| Formula | Symmetry | Theory | Remark | Electron effective mass [electron masses] |
|---|---|---|---|---|
| KLiTlP | R3m | MVS | - | 0.39 |
| BaCa5O6 | C2/m | r2SCAN | doubtful | 0.56 |
| ScHSSe | Cmc2_1 | MN15-L | - | 0.91 |
| Ca3GeO5 | P-43m | rSCAN | - | 0.43 |